- layered α-LiAlO2, zinc-for-lithium substitution (ZnLi), substitution level 1/16: DFT-LDA computed width of the largest electronic gap close to EF 5.263 eV, computed HOMO-LUMO gap 0.000 eV
- hexagonal AlVC2 (space group P63mc), nitrogen-for-carbon substitution (N_{C}) (next to 1 Al and 3 V), x_N = 6.25%: DFT (PBE) computed HOMO-LUMO gap 0.000 eV
- K2PdCl4 (space group P4/mmm), neutral Cl vacancy, under +0.75% of biaxial strain in the (001) plane, 28-atom cell, from the pure elements: vdW-DF-cx defect formation enthalpy ΔHf 3.07 eV
- HfMoN2 (space group P-6m2), W substituting for Mo, 1 in 9: DFT (PBEsol) mean density of states in a window of roughly ±0.4 eV centred on EF 0.520 states/eV per atom
- AlBAsSb (space group R3m), (11-20) surface, 3.9 Å film: DFT (PBE) computed VBM–CBM gap 1.12 eV
- monoclinic ordered PbS0.8Se0.2 (space group C2/m), (010) surface plane, t_film = 8.6 Å: RPBE valence band maximum below the vacuum level 4.56 eV
- tetragonal Fe12Pt3Pd (space group I4/mmm), neutral iron vacancy (VFe) (next to 8 Fe and 4 Pt), 32-atom simulation cell, with respect to the elemental phases: PET-OMat-S (machine-learned potential) defect formation enthalpy ΔHf 1.38 eV
- orthorhombic ordered Hf0.75Zr0.25O2 (space group Pmm2), tantalum-for-hafnium substitution (TaHf) (site 2 of 2), substitution level 1/6: MACE-MPA-0 (machine-learned potential) ΔE_sub 2.07 eV